First-principles data

Task: estimate the r2SCAN meta-GGA result for the (011̄8) surface plane of Ti₅Si₂C₃ (No. 166).
Answer: E_vac − EF 3.44 eV

Q: What does r2SCAN+U give for Cu₂NiSiO₅ (No. 12)?
A: The maximum atomic magnetic moment μ_max is 1.71 μ_B, the μ0M is 0.00 T and the E(lowest non-FM order) − E(FM) is -9 meV per magnetic atom.

Task: estimate the r2SCAN meta-GGA result for La₄TaN₅ (lanthanum tantalum nitride) (No. 79).
Answer: shear strain at maximum shear stress 24 % and peak shear stress of the perfect crystal on (001) along the a axis 11.25 GPa

Task: estimate the r2SCAN meta-GGA result for Ta₂Cr₃B₄ (tantalum chromium boride) (No. 14).
Answer: ρ 10.48 g/cm³, formation energy with respect to competing phases -13 meV per atom, cohesive energy 6.29 eV atom⁻¹ and density of states at the Fermi level 0.49 per eV per atom

Q: What does r2SCAN+rVV10 give for the (101) surface plane of chalcopyrite ZnSiSb₂ (remark: may be polar)?
A: The surface energy is 0.85 J/m^2.

Q: What does r2SCAN meta-GGA give for Zn5Se4S (I-4)?
A: The enthalpy of formation is -0.87 eV atom⁻¹.

Q: What does r2SCAN+rVV10 give for the (010) surface plane of AgZnInTe₃ (silver zinc indium telluride) (No. 8)?
A: The ionization potential is 5.30 eV.

Task: estimate the DD-RSH-CAM result for TlSmS₂ (thallium samarium sulfide) (No. 166) (remark: 4f levels left out).
Answer: computed energy band gap 2.42 eV

Task: estimate the r2SCAN meta-GGA result for ZrGe₃ (zirconium germanide) (No. 63).
Answer: bulk modulus 108 GPa

Q: What does r2SCAN meta-GGA give for CuAsSe (No. 60)?
A: The computed energy band gap is 0.08 eV.

Task: estimate the PBEsol+DMFT at 600 K with a fixed double counting, paramagnetic result for Ti₃NbIn₂N₂ (titanium niobium indium nitride) (No. 156) (double counting: fixed, bands: pbesol, kelvin: 600).
Answer: DMFT gap in the paramagnetic phase 0.0 eV, correlation-induced mass enhancement calculated with DMFT 1.18, linear specific-heat coefficient γ (DMFT, per f.u.) 13.1 mJ/(mol K²), maximum single-axis long-lived local moment of the paramagnetic phase from DMFT 0.13 μ_B and largest instantaneous local magnetic moment along one axis from DMFT 1.69 μ_B

Q: What does r2SCAN+rVV10 give for Ca₂GaSbS₅ (No. 62)?
A: The average volume per atom is 23.2 Å³ per atom.

Q: What does r2SCAN meta-GGA give for the Mn-Fe-Ga compound Mn₂FeGa (No. 44)?
A: The average volume per atom is 13.0 Å³ per atom.

Q: What does r2SCAN+U+rVV10 give for Co(NO₃)₂·2H₂O (No. 14)?
A: The maximum atomic magnetic moment μ_max is 2.62 μ_B, the μ0M is 0.00 T and the E(lowest non-FM order) − E(FM) is -7 meV per magnetic atom.

Task: estimate the HSE06 hybrid DFT result for CaCr₃O(PO₄)₃ (No. 11) (remark: the magnetic order is undecided).
Answer: net magnetic moment μ 0.00 μB per atom

Q: What does r2SCAN meta-GGA give for Mg₅Se₄S (No. 82)?
A: The average volume per atom is 25.5 Å³ per atom.